Simulation summary

With r2SCAN+rVV10, we obtain for CsCaPmBr₆ (cesium calcium promethium bromide) (P3̄1c) an in-plane (ab) hole effective mass of 5.8 m0 and a c-axis hole effective mass of 3.3 m0.
Calculations on BaCuPdF₆ (barium copper palladium fluoride) (C2) with r2SCAN+U yield a Ba 5p electron count per atom (filled states) of 5.9, an occupied Ba 5p band center relative to the valence band maximum of -10.52 eV, a Cu 3d electron count per atom (filled states) of 9.1, an occupied Cu 3d band center relative to the valence band maximum of -3.47 eV, a Pd 4d electron count per atom (filled states) of 8.3 and an occupied Pd 4d band center relative to the valence band maximum of -1.53 eV.
With r2SCAN, we obtain for Ag₆Ga intermetallic (R3̄) a resistivity–mean free path product along the worst axis of 11.1 ×10⁻¹⁶ Ω m².
With r2SCAN+rVV10, we obtain for InSn₂Bi intermetallic (R3m) a ⟨V_Bader⟩(In) of 27.4 Å3, a ⟨V_Bader⟩(Sn) of 30.4 Å3 and a ⟨V_Bader⟩(Bi) of 33.2 Å3.
Calculations on Bi₄SnS₇ (bismuth tin sulfide) (P2₁/m) with r2SCAN+rVV10 yield an electron effective mass m* of 0.38 m0.
Calculations on IrAu₂Sn₆ intermetallic (Immm) with r2SCAN yield an Ir 5d partial density of states at the Fermi level per eV per Ir atom of 0.51, an Au 5d partial density of states at the Fermi level per eV per Au atom of 0.12, a Sn 5s partial density of states at the Fermi level per eV per Sn atom of 0.13 and a Sn 5p partial density of states at the Fermi level per eV per Sn atom of 0.35.
With r2SCAN shifted to the HSE06 gap, we obtain for Ga₇AlAs₈ (gallium aluminum arsenide) (F4̄3m) a refractive index in the long-wavelength limit of 3.21, a high-frequency dielectric constant of 10.3, an index of refraction n for 589 nm light of 3.66, a direct absorption onset at α = 1 μm⁻¹ of 1.51 eV, a computed absorption threshold measured from the band-gap energy of 0.04 eV and a direct absorption onset at α = 10 μm⁻¹ of 2.73 eV.
Calculations on C₈H₈O₂S₂ (P1̄) with r2SCAN+rVV10 shifted to the HSE06 gap yield a refractive index in the long-wavelength limit of 2.10, a high-frequency dielectric constant of 4.43, an index of refraction n for 589 nm light of 2.61, a long-wavelength refractive-index anisotropy of 0.916, an optical birefringence at 589 nm of 1.713 and a direct absorption onset at α = 1 μm⁻¹ of 1.96 eV.
Calculations on Rh₂BiSb (rhodium bismuth antimonide) (P6̄m2) with r2SCAN yield an optical reflectivity R at 450 nm of 40 %, an optical reflectivity R at 550 nm of 51 %, an optical reflectivity R at 633 nm of 59 % and an optical reflectivity R at 650 nm of 61 %.
With r2SCAN, we obtain for ScSr₂GeS₅ (Cmc2₁) a Sr 4d partial density of states at the Fermi level per eV per Sr atom of 0.018, a Sc 3d partial density of states at the Fermi level per eV per Sc atom of 0.14, a Ge 4s partial density of states at the Fermi level per eV per Ge atom of 0.13, a Ge 4p partial density of states at the Fermi level per eV per Ge atom of 0.045 and a S 3p partial density of states at the Fermi level per eV per S atom of 0.031.
Calculations on LaIr₃Ge₂ (lanthanum iridium germanide) (P6/mmm) with r2SCAN yield a ⟨q_Bader⟩(La) of 1.71 e, a ⟨q_Bader⟩(Ir) of -0.83 e and a ⟨q_Bader⟩(Ge) of 0.39 e.
Calculations on TlCrMo₂O₈ (thallium chromium molybdenum oxide) (Pnma) with r2SCAN+U yield a magnitude of the spin contribution to the chromium magnetic moment in the presence of SOC of 2.36 μB.
With r2SCAN, we obtain for Zr₆RhSb₂ (zirconium rhodium antimonide) (P6̄2m) a Sb 5p electron count per atom (filled states) of 3.6 and an E_F-referenced center of mass of the occupied Sb 5p partial DOS of -3.61 eV.
With r2SCAN, we obtain for RuGe4P4 (P1) an electron density-of-states effective mass of 0.52 m0, an effective density of states for electrons at T = 300 K of 9.3e+18 per cm³, an energy difference between the first and second conduction bands of 0.73 eV, an effective mass of holes of 1.2 m0, an effective hole mass for density of states calculations of 1.4 m0 and an effective density of states for holes at T = 300 K of 4.3e+19 per cm³.
Calculations on C₁₁H₁₆ClN₃O₆S₂ (P1̄) with r2SCAN+rVV10 shifted to the HSE06 gap yield a direct absorption onset at α = 1 μm⁻¹ of 4.22 eV, a computed absorption threshold measured from the band-gap energy of 0.00 eV, a direct absorption onset at α = 10 μm⁻¹ of 4.24 eV, an absorption coefficient at 589 nm from direct transitions of 0.00 per μm and an ideal solar cell efficiency for a 0.5 μm thick absorber with direct absorption only of 0.0 %.
With r2SCAN with spin–orbit coupling, we obtain for Rb₂Pd₃HfS₆ (rubidium palladium hafnium sulfide) (Fmmm) a hole-band spin splitting of 0.00 meV, a spin-splitting parameter α of the valence band of 0.00 eV Å, a conduction-band spin splitting of 0.00 meV and a spin-splitting parameter α of the conduction band of 0.00 eV Å.
With r2SCAN+rVV10 shifted to the HSE06 gap, we obtain for Na₆Sn₂Se₇ (sodium tin selenide) (C2/c) a computed absorption threshold measured from the band-gap energy of 0.09 eV, a direct absorption onset at α = 10 μm⁻¹ of 2.99 eV, an absorption coefficient at 589 nm from direct transitions of 0.00 per μm and an ideal solar cell efficiency for a 0.5 μm thick absorber with direct absorption only of 12.1 %.
Calculations on Li₄CoF₇ (lithium cobalt fluoride) (Imm2) with r2SCAN+U yield a ⟨μ_spin(Co)⟩ including induced moments of 4 μB.
Calculations on HoMoC2 (Pnma) with r2SCAN yield a resistivity–mean free path product along the worst axis of 26.6 ×10⁻¹⁶ Ω m².
Calculations on TaRuOsAl intermetallic (F4̄3m) with r2SCAN yield a volume of 14.7 Å³/atom.
Calculations on Sr₃(BO₃)₂ (strontium orthoborate) (Pnnm) with r2SCAN yield a modulus of elasticity in shear of 34.3 GPa, an E-modulus of 90.8 GPa, a ν of 0.32, a D_calc of 3.95 g/cm³, a B of 84.6 GPa and a universal anisotropy index (5G_V/G_R + K_V/K_R − 6) of 0.72.
Calculations on Ru₂I₅Br (Amm2) with HSE06 yield a computed direct band gap of 0.78 eV, a computed E_gap with SO coupling of 0.80 eV and a computed SOC-corrected minimum direct gap of 0.86 eV.
Calculations on Ca6Te5Se (C2/m) with r2SCAN+rVV10 yield an electron effective mass m* of 0.37 m0.
Calculations on Sr3CaPd8 (R3m) with r2SCAN yield an imaginary dielectric function ε_2 (interband only) at 3 eV of 9.9 and an imaginary dielectric function ε_2 (interband only) at 5 eV of 5.1.